{"formula": "amorphous InGaZnO4 generated with a cooling rate of 3 K/ps", "case": "In atom (bonded to 6 O; 1.90 Å from the defect) at an O vacancy (charge +2; the missing O was bonded to 3 In; nearest metals In at 1.9 Å, In at 2.3 Å, In at 2.3 Å, Ga at 3.0 Å and Ga at 3.5 Å)", "xc": "r²SCAN", "remark": "not checked against measurements; a learned potential made the glass; without the cell's charged background, about 0.2 eV higher per unit of positive charge; with the core hole its sign may differ", "initial-state ΔBE(In 1s) vs. the In mean in the defect-free film [eV]": 0.22, "initial-state contribution to the In 1s binding energy shift, referenced to the same atom with no defect present [eV]": 0.08}